Formula, Space group, System, Method, Remark, Highest zone-center phonon frequency [cm-1]
Rh3Ga2Al, No. 123, at the lattice parameters of Co3Ga2Al, PET-OMat-S (machine-learned potential), without LO-TO splitting, 424
Sc2InAlN4, P3m1, -, PET-OMAD-S (machine-learned potential), without LO-TO splitting, 715
WMoSn, No. 139, "biaxial ε∥ = -1%, (001) plane", CHGNet 0.3.0 (machine-learned potential), doubtful: it relaxed to a cell whose proportions differ from the given one's by over 8%; without LO-TO splitting, 175
LiNaSO4, No. 82, -, MACE-MPA-0 (machine-learned potential), without LO-TO splitting, 1034
CaGaAlS4, Cmcm, -, r²SCAN, without LO-TO splitting, 464
Tl2TeCl2Br4, No. 87, -, revPBE0, without LO-TO splitting, 260
HfSeTe, No. 156, -, rVV10, without LO-TO splitting, 192
TiTaCr4, F-43m, -1% biaxial strain in the (110) plane, r²SCAN, without LO-TO splitting, 429
K2RbOBr, No. 123, -, MACE-MPA-0 (machine-learned potential), without LO-TO splitting, 223
ordered BaSe0.8Te0.2, No. 87, -, PET-OMat-S+D3(BJ) (machine-learned potential), without LO-TO splitting, 135
lithium arsenide, No. 225, -, AM05, without LO-TO splitting, 416
NaAg4Br5, No. 139, "biaxial ε∥ = -0.8%, (001) plane", MACE-MPA-0 (machine-learned potential), without LO-TO splitting, 156